{"compound": "(310)-oriented BaZn₂O₃ surface", "space_group": "No. 36", "method": "DFT (r2SCAN)", "surface energy [J/m^2]": 0.90}
{"compound": "(11-1)-oriented AlSb(BO₃)₂ surface", "space_group": "No. 5", "method": "DFT (r2SCAN)", "surface energy [J/m^2]": 0.75}
{"compound": "Ti4TaGe3", "space_group": "I4/mcm", "system": "(101) surface", "method": "DFT (r2SCAN)", "surface energy [J/m^2]": 1.89}
{"compound": "lithium aluminum selenide (LiAlSe₂)", "space_group": "No. 33", "system": "(120) slab", "method": "DFT (r2SCAN)", "surface energy [J/m^2]": 0.52}
{"compound": "(201)-oriented LaIr₂Ge₂ surface", "space_group": "No. 129", "method": "r²SCAN+rVV10", "surface energy [J/m^2]": 1.70}
{"compound": "SmCuS2", "space_group": "P21/c", "system": "(111) surface", "method": "DFT (r2SCAN)", "surface energy [J/m^2]": 0.68}
{"compound": "(310)-oriented Y₈WNi₈Bi₇ surface", "space_group": "No. 216", "method": "DFT (r2SCAN)", "surface energy [J/m^2]": 1.21}
{"compound": "(10-11)-oriented LiPd surface", "space_group": "No. 187", "method": "DFT (r2SCAN)", "surface energy [J/m^2]": 1.17}
{"compound": "CaZn5", "space_group": "P6/mmm", "system": "(10-10) surface", "method": "r²SCAN+rVV10", "surface energy [J/m^2]": 1.22}
{"compound": "(110)-oriented Zn₂OSe surface", "space_group": "No. 122", "method": "DFT (r2SCAN)", "surface energy [J/m^2]": 0.57}
{"compound": "(100)-oriented ScNiGe surface", "space_group": "No. 62", "system": "ISPIN = 1", "method": "DFT (r2SCAN)", "surface energy [J/m^2]": 1.78}
{"compound": "(321)-oriented Nb₃Mo surface", "space_group": "No. 223", "method": "DFT (r2SCAN)", "surface energy [J/m^2]": 2.42}